First-principles data

thermal atomic layer deposition of Mo on Mo(111) from MoO2Cl2 and O2, with MoO2Cl2 dosed first, doses: 10 Pa for 2 s then 100 Pa for 10 s, with 5 s purges by a mean-field microkinetic model on r2SCAN+rVV10//rev-vdW-DF2 (worse than guessing on published processes) (remark: this model missed its lab check; saturation is unsure, as dense layers rebuild the surface; no growth of Mo, with solid MoO2 favoured; that may be false, as this functional puts deposition too far uphill) => net Mo growth per cycle (100 °C) 0.00 atoms/nm², net Mo growth per cycle (200 °C) 0.00 atoms/nm², net Mo growth per cycle (300 °C) 0.00 atoms/nm², net Mo growth per cycle (400 °C) 0.00 atoms/nm²